{"compound": "V_O with NH added near the interface between amorphous HfO2 and monolayer WS2", "system": "1.1 Å into the a-HfO2 from interface 1", "method": "HSE06+D3(BJ)", "remark": "one site in one model", "net spin magnetic moment in charge state +1 [μ_B]": 1, "largest Hirshfeld atomic magnetic moment, on N, in charge state +1 [μ_B]": 0.70}
{"compound": "B on Si's site with added H near the interface of nitrided SiO2 on 4H-SiC(11-20)", "system": "1.9 Å into the 4H-SiC from interface 1", "method": "HSE06", "remark": "one site in one model", "net spin magnetic moment in charge state +2 [μ_B]": 0.00}
{"compound": "interstitial O near the interface of SiO2 on Si0.75Ge0.25(001) strained to Si", "system": "3.7 Å into the amorphous SiO2 from interface 2, bonded to 1 O + 1 Si at charge 0, bonded to 2 Si at charge -2", "method": "HSE06", "remark": "one site in one model; its depth differs with its charge", "net spin magnetic moment in charge state -1 [μ_B]": 1, "shortest bond length of the O atom, to Si, charge state -1 [Å]": 1.677, "partial charge of the oxygen atom from intrinsic atomic orbitals, charge state -1 [e]": -0.56, "largest Hirshfeld atomic magnetic moment, on O, in charge state -1 [μ_B]": 0.82}
{"compound": "B on Si's site with added H near the interface of pseudomorphic Si0.75Ge0.25 on Si(001)", "system": "distance from interface 1 into the Si0.75Ge0.25: 0.7 Å", "method": "HSE06", "remark": "one site in one model", "net spin magnetic moment in charge state 0 [μ_B]": 0.00}
{"compound": "V_Ga near the interface of SiO2 on polar Al0.25Ga0.75N surfaces", "system": "interface 1 (SiO2 against metal-polar (0001) Al0.25Ga0.75N), 5.8 Å into Al0.25Ga0.75N, bonded to 4 N", "method": "HSE06", "remark": "one site in one model; the defect moves or rebonds away from this site", "net spin magnetic moment in charge state +4 [μ_B]": 1, "d_min(N–N) across the vacancy, q = +4 [Å]": 1.11, "largest Hirshfeld atomic magnetic moment, on N, in charge state +4 [μ_B]": 0.72}
{"compound": "near-interfacial N_i defect in an a-SiO2/a-InGaZnO4 stack", "system": "1.8 Å into the amorphous InGaZnO4 from interface 2, bonded to 1 Ga + 2 O at charge +3, bonded to 1 In + 1 O + 1 Si + 1 Zn at charge -1", "method": "HSE06", "remark": "one site in one model; its depth differs with its charge", "net spin magnetic moment in charge state -1 [μ_B]": 0.00, "shortest bond length of the N atom, to O, charge state -1 [Å]": 1.452, "partial charge of the nitrogen atom from intrinsic atomic orbitals, charge state -1 [e]": -0.74}
{"compound": "interstitial iron close to the interface of SiO2 with the (001) face of silicon (model 2)", "system": "1.5 Å into the Si from interface 1, bonded to 4 O at charge +2, bonded to 6 Si at charge -2", "method": "HSE06", "remark": "one site in one model", "net spin magnetic moment in charge state -1 [μ_B]": 1, "shortest bond length of the Fe atom, to Si, charge state -1 [Å]": 2.199, "partial charge of the iron atom from intrinsic atomic orbitals, charge state -1 [e]": 0.18, "largest Hirshfeld atomic magnetic moment, on Fe, in charge state -1 [μ_B]": 1.36}
{"compound": "oxygen vacancy near the interface between amorphous Al2O3 and ZnO(11-20)", "system": "distance to interface 1 = 1.7 Å, in a-Al2O3, Al coordination number 3", "method": "HSE06", "remark": "one site in one model", "net spin magnetic moment in charge state +1 [μ_B]": 1, "d_min(Al–Al) across the vacancy, q = +1 [Å]": 3.29, "largest Hirshfeld atomic magnetic moment, on Al, in charge state +1 [μ_B]": 0.38}
{"compound": "an O vacancy with added N near the interface of amorphous HfO2 on amorphous SiO2", "system": "0.3 Å into the amorphous HfO2 from interface 1", "method": "HSE06", "remark": "one site in one model", "net spin magnetic moment in charge state 0 [μ_B]": 1, "shortest bond length of the N atom, to Si, charge state 0 [Å]": 1.721, "partial charge of the nitrogen atom from intrinsic atomic orbitals, charge state 0 [e]": -0.77, "largest Hirshfeld atomic magnetic moment, on N, in charge state 0 [μ_B]": 0.75}
{"compound": "H interstitial near the HfSiO4–Si(001) interface", "system": "3.7 Å from interface 1 into the Si, upper Si(001)–HfSiO4 interface, q = +1: bonded to 2 Si, q = -1: bonded to 1 Si", "method": "HSE06", "remark": "one site in one model; its depth differs with its charge", "net spin magnetic moment in charge state +1 [μ_B]": 0.00, "shortest bond length of the H atom, to Si, charge state +1 [Å]": 1.604, "partial charge of the hydrogen atom from intrinsic atomic orbitals, charge state +1 [e]": -0.12}
{"compound": "near-interface C_O plus H in an a-Al2O3/a-InGaZnO4 stack", "system": "6.9 Å into the a-InGaZnO4 from interface 1", "method": "HSE06", "remark": "one site in one model", "net spin magnetic moment in charge state +5 [μ_B]": 0.00}
{"compound": "N on O's site with added H near the interface of amorphous SiO2 on β-Ga2O3(-201)", "system": "3.1 Å from interface 1 on the β-Ga2O3 side", "method": "HSE06", "remark": "one site in one model; the passivant doesn't stay bonded at the defect", "net spin magnetic moment in charge state +2 [μ_B]": 0.00}
{"compound": "N vacancy near the interface of a SiO2 layer on the polar faces of GaN", "system": "in GaN, 0.7 Å from interface 2 (GaN (000-1), N face, against SiO2), 3 Ga + 1 Si neighbours", "method": "HSE06", "remark": "one site in one model", "net spin magnetic moment in charge state 0 [μ_B]": 1, "minimum cross-vacancy Si-Ga distance, q = 0 [Å]": 2.47, "largest Hirshfeld atomic magnetic moment, on Ga, in charge state 0 [μ_B]": 0.29}
{"compound": "O vacancy near the interface of SiO2 on Si3N4 (model 2)", "system": "distance to interface 1 = 0.6 Å, in a-SiO2, Si coordination number 2", "method": "HSE06", "remark": "one site in one model", "net spin magnetic moment in charge state 0 [μ_B]": 0.00, "d_min(Si–Si) across the vacancy, q = 0 [Å]": 2.48}
{"compound": "near-interface C_O plus H in an a-HfO2/a-InGaZnO4 stack", "system": "6.7 Å into the a-InGaZnO4 from interface 1", "method": "HSE06", "remark": "one site in one model; the passivant doesn't stay bonded at the defect; its depth differs with its charge", "net spin magnetic moment in charge state +4 [μ_B]": 1, "largest Hirshfeld atomic magnetic moment, on Ga, in charge state +4 [μ_B]": 0.39}
{"compound": "As dangling bond (backed by two Ga and one In) with Se in place of the As near the interface of Al2O3 on In0.5Ga0.5As(110)", "system": "0.6 Å from interface 1 into the In0.5Ga0.5As, whose upper (110) face abuts Al2O3", "method": "HSE06", "remark": "one site in one model", "net spin magnetic moment in charge state 0 [μ_B]": 0.00, "shortest bond length of the Se atom, to Ga, charge state 0 [Å]": 2.433, "partial charge of the selenium atom from intrinsic atomic orbitals, charge state 0 [e]": -0.24}
{"compound": "gallium vacancy near the heterointerface of pseudomorphic Al0.25Ga0.75N grown on GaN(0001)", "system": "GaN (000-1) N-face against Al0.25Ga0.75N, interface 2, 4.2 Å into GaN, site bonded to 4 N", "method": "HSE06", "remark": "one site in one model; a broken-symmetry spin state", "net spin magnetic moment in charge state +1 [μ_B]": 0.00, "d_min(N–N) across the vacancy, q = +1 [Å]": 3.59, "largest Hirshfeld atomic magnetic moment, on N, in charge state +1 [μ_B]": 0.76}
{"compound": "Fe interstitial near the Si4O5N2–Si(001) interface", "system": "0.2 Å into the Si from interface 2, bonded to 1 N + 4 Si at charge +2, bonded to 1 N + 5 Si at charge -1", "method": "HSE06", "remark": "one site in one model", "net spin magnetic moment in charge state -1 [μ_B]": 3, "shortest bond length of the Fe atom, to N, charge state -1 [Å]": 2.186, "partial charge of the iron atom from intrinsic atomic orbitals, charge state -1 [e]": 0.55, "largest Hirshfeld atomic magnetic moment, on Fe, in charge state -1 [μ_B]": 2.47}
{"compound": "paired Hf_Mo and O_S substitutionals at adjacent sites in free-standing monolayer 2H-MoS2", "method": "HSE06", "remark": "may be a broken-symmetry spin state; such sites, shapes and spins missed their lab check", "total spin magnetization for charge state 0 [μ_B]": 0.0}
{"compound": "Si3N4/Si(111) interface with a nearby nitrogen vacancy", "system": "distance to interface 1 = 0.8 Å, in a-Si3N4, Si coordination number 3", "method": "HSE06", "remark": "one site in one model", "net spin magnetic moment in charge state 0 [μ_B]": 1, "d_min(Si–Si) across the vacancy, q = 0 [Å]": 2.44, "largest Hirshfeld atomic magnetic moment, on Si, in charge state 0 [μ_B]": 0.18}
{"compound": "substitutional iron (Fe_Ga) near the interface in an amorphous Al2O3-on-InGa3Zn2O8 stack, both layers amorphous", "system": "distance to interface 1 = 0.4 Å, in a-InGa3Zn2O8, O coordination number 4", "method": "HSE06", "remark": "one site in one model", "net spin magnetic moment in charge state +1 [μ_B]": 4, "shortest bond length of the Fe atom, to O, charge state +1 [Å]": 1.701, "partial charge of the iron atom from intrinsic atomic orbitals, charge state +1 [e]": 1.74, "largest Hirshfeld atomic magnetic moment, on Fe, in charge state +1 [μ_B]": 3.40}
{"compound": "P/1H-MoS2 (one P atom, pristine free-standing monolayer)", "system": "at its landing site", "method": "HSE06-D3(BJ) on r²SCAN+rVV10 geometries", "net spin magnetisation [μ_B]": 1, "calculated electronic bandgap at the Gamma point (periodic sheet, 81 atoms) [eV]": 1.11}
{"compound": "vacant In site near the interface of Al2O3 with In-terminated InP(001)", "system": "InP side of interface 1 (upper cation-terminated (001) face, against Al2O3), 1.2 Å deep, coordinated by 2 O + 2 P", "method": "HSE06", "remark": "one site in one model", "net spin magnetic moment in charge state -3 [μ_B]": 0.00, "d_min(O–O) across the vacancy, q = -3 [Å]": 2.97}
{"compound": "an O vacancy with added 2 H near the interface of Al2O3 on Al0.25Ga0.75N(0001)", "system": "0.8 Å into the amorphous Al2O3 from interface 1, the Ga face, (0001), of Al0.25Ga0.75N against Al2O3", "method": "HSE06", "remark": "one site in one model; the passivant doesn't stay bonded at the defect; its depth differs with its charge", "net spin magnetic moment in charge state +3 [μ_B]": 1, "largest Hirshfeld atomic magnetic moment, on Ga, in charge state +3 [μ_B]": 0.43}
{"compound": "lone Cl atom on free-standing monolayer h-BN with a four-atom defect hole consisting of one B site and its three neighbouring sites", "system": "at its landing site", "method": "rev-vdW-DF2 on r²SCAN+rVV10 geometries", "remark": "bonds of the sheet break open", "net spin magnetisation [μ_B]": 1}
{"compound": "one Si guest atom on free-standing monolayer 1H-MoS2 with a top-and-bottom pair of V_S (closest possible)", "system": "permeation TS", "method": "r²SCAN+rVV10", "remark": "bonds of the sheet break open", "net spin magnetisation [μ_B]": 4}
{"compound": "N vacancy with added F near the interface of Si3N4 on the polar faces of GaN", "system": "1.2 Å from the Ga-face GaN (0001) interface (interface 1) into the amorphous Si3N4", "method": "HSE06", "remark": "one site in one model", "net spin magnetic moment in charge state +1 [μ_B]": 1, "shortest bond length of the F atom, to Si, charge state +1 [Å]": 1.668, "partial charge of the fluorine atom from intrinsic atomic orbitals, charge state +1 [e]": -0.47, "largest Hirshfeld atomic magnetic moment, on Si, in charge state +1 [μ_B]": 0.47}
{"compound": "arsenic vacancy near the interface between Al2O3 and Ga-terminated GaAs(001)", "system": "at 7.6 Å into GaAs off interface 1, the cation-terminated GaAs (001) upper face bordering Al2O3, with bonds to 4 Ga", "method": "HSE06", "remark": "one site in one model", "net spin magnetic moment in charge state +3 [μ_B]": 0.00, "d_min(Ga–Ga) across the vacancy, q = +3 [Å]": 4.82}
{"compound": "oxygen-vacancy–nitrogen complex near the interface of Al2SiO5-capped GaN(0001)", "system": "0.8 Å from the Ga-face GaN (0001) interface (interface 1) into the amorphous Al2SiO5", "method": "HSE06", "remark": "one site in one model", "net spin magnetic moment in charge state -1 [μ_B]": 0.00, "shortest bond length of the N atom, to Al, charge state -1 [Å]": 1.778, "partial charge of the nitrogen atom from intrinsic atomic orbitals, charge state -1 [e]": -1.09}
{"compound": "O vacancy near the interface of amorphous Al2O3 on bixbyite In2O3(001)", "system": "distance to interface 2 = 4.1 Å, in a-Al2O3, Al coordination number 3", "method": "HSE06", "remark": "one site in one model", "net spin magnetic moment in charge state +1 [μ_B]": 1, "d_min(Al–Al) across the vacancy, q = +1 [Å]": 2.98, "largest Hirshfeld atomic magnetic moment, on Al, in charge state +1 [μ_B]": 0.29}
{"compound": "H interstitial near the SiO2–Ge(001) interface", "system": "z = 2.4 Å into a-SiO2 (z = 0 at interface 2), nearest bonded atoms 1 O at q = +1 and 1 H at q = -1", "method": "HSE06", "remark": "one site in one model; the defect moves or rebonds away from this site", "net spin magnetic moment in charge state -1 [μ_B]": 0.00, "nearest-neighbour distance of the H atom (H–H), q = -1 [Å]": 0.745, "partial charge of the hydrogen atom from intrinsic atomic orbitals, charge state -1 [e]": 0.01}
{"compound": "an O vacancy near the interface of amorphous Al2O3 on β-Ga2O3(-201)", "system": "5.0 Å into the amorphous Al2O3 from interface 1, at a site bonded to 3 Al", "method": "HSE06", "remark": "one site in one model", "net spin magnetic moment in charge state +1 [μ_B]": 1, "d_min(Al–Al) across the vacancy, q = +1 [Å]": 3.01, "largest Hirshfeld atomic magnetic moment, on Al, in charge state +1 [μ_B]": 0.39}